1. MgO (magnesium oxide), chromium on the magnesium site, chemical potentials referenced to the elemental phases: rev-vdW-DF2 with HSE06 band edges (remark: not checked against measurements) energy of defect formation with the Fermi level at the gap centre 2.05 eV, ground-state defect charge for E_F − E_V = E_g/2 1 e
2. ferroelectric orthorhombic zirconia, cobalt interstitial defect, chemical potentials referenced to the elemental phases: DFT-HSE06 (remark: a lower state may be missing; a hybrid suits this metal reservoir poorly; not checked against measurements) energy of defect formation with the Fermi level at the gap centre 1.75 eV, ground-state defect charge for E_F − E_V = E_g/2 2 e, defect formation energy of the +4 charge state for E_F at the valence band edge -5.75 eV, defect formation energy of the +3 charge state for E_F at the valence band edge -5.49 eV, defect formation energy of the +2 charge state for E_F at the valence band edge -3.77 eV, defect formation energy of the +1 charge state for E_F at the valence band edge -0.90 eV
3. anatase titanium dioxide [I4₁/amd, tetragonal], boron interstitial defect, chemical potentials referenced to the elemental phases: r²SCAN with HSE06 band edges (remark: a lower state may be missing; not checked against measurements) energy of defect formation with the Fermi level at the gap centre -4.90 eV, ground-state defect charge for E_F − E_V = E_g/2 3 e
4. alpha-silicon nitride, gold interstitial defect, chemical potentials referenced to the elemental phases: r²SCAN with HSE06 band edges (remark: a lower state may be missing; not checked against measurements) energy of defect formation with the Fermi level at the gap centre 4.07 eV, ground-state defect charge for E_F − E_V = E_g/2 1 e
5. A-type lanthanum oxide, nickel on the lanthanum site, chemical potentials referenced to the elemental phases: r²SCAN with HSE06 band edges (remark: not checked against measurements) energy of defect formation with the Fermi level at the gap centre 7.27 eV, ground-state defect charge for E_F − E_V = E_g/2 -1 e